DFT results

formula	method	remark	migration barrier of the Cl_Rh–V_Rh complex [eV]	migration barrier of the Cl interstitial or interstitialcy [eV]
Cl diffusion in the Rh bulk	RPBE	the same calculation in r2SCAN missed its lab check	2.13	1.23